At the PET-OMat-S (machine-learned potential) level, Ni₃Cu₃Sn₂ (Pmmm) shows an E_f of -0.1 eV/atom.

According to MACE-MPA-0 (machine-learned potential), SrCd₂Sb₂ (P3̄m1) has an E_f of -0.5 eV/atom.